Calculated properties

Crystal; Symmetry; Method; Result
orthorhombic BiHf; Cmcm; DFT (r2SCAN); "average Bader volume per Hf atom 18.3 Å³; average Bader volume per Bi atom 31.0 Å³"
trigonal Pt2SrBa3O9; P-3m1; DFT (r2SCAN); "Ba 5d partial density of states at the Fermi level per eV per Ba atom 0.12; Sr 4d partial density of states at the Fermi level per eV per Sr atom 0.042; Pt 5d partial density of states at the Fermi level per eV per Pt atom 1.50; O 2p partial density of states at the Fermi level per eV per O atom 0.48"
C16H8O10V2; I4122; r2SCAN+rVV10; "electron effective mass mn* (density of states) 6.3 mₑ; effective conduction band density of states (300 K) 3.9e+20 cm^-3; energy offset of the next same-spin conduction band 0.01 eV; valence-band hole effective mass 12 mₑ; m*_DOS,h 6.4 mₑ; effective valence band density of states (300 K) 4.1e+20 cm^-3"
hexagonal GaNb4GeC2; P-6m2; DFT (r2SCAN); "interband ε2 at 3 eV 17; interband ε2 at 5 eV 11"
monoclinic Pt8NbTa2; C2/m; DFT (r2SCAN); "dNN(Ta–Pt) 2.67 Å; dNN(Pt–Pt) 2.74 Å; dNN(Nb–Pt) 2.78 Å"
SnSb3(PO4)4; Pm; DFT (r2SCAN); "average Sn Bader charge 2.06 e; average Sb Bader charge 2.12 e; average P Bader charge 3.88 e; average O Bader charge -1.50 e"
cubic Cu2YCa; Fm-3m; DFT (r2SCAN); "interband ε2 at 0.5 eV 55; interband ε2 at 0.75 eV 23; interband ε2 at 1 eV 10; interband ε2 at 1.25 eV 5.3; interband ε2 at 1.5 eV 4.0; interband ε2 at 2 eV 6.3"
orthorhombic VTi4B6; Cmmm; DFT (r2SCAN); "real part of the dielectric function at 633 nm 0.54; Im(ε) at 633 nm 18"
Mn2FeSi; F-43m; DFT (r2SCAN); "CIELAB lightness L* 78; a* (CIELAB colour) -2; CIELAB b* (+ yellow, − blue) 3; CIELAB chroma 4"
U2IrC2; I4/mmm; DFT (r2SCAN); "worst-axis ρ0λ 32.6 ×10⁻¹⁶ Ω m²; transport spin polarization -32 %"
tetragonal NbHfC2; P4/mmm; DFT (r2SCAN); calculated band gap including spin-orbit coupling 0.00 eV
orthorhombic SnTiY2O7; Imma; GW (G0W0 from r2SCAN); "calculated lowest direct bandgap 5.31 eV; QP renormalization factor Z_VBM 0.77; quasiparticle weight at the conduction band minimum 0.74; calculated band gap including spin-orbit coupling 5.12 eV; calculated minimum direct band gap with spin-orbit coupling 5.30 eV"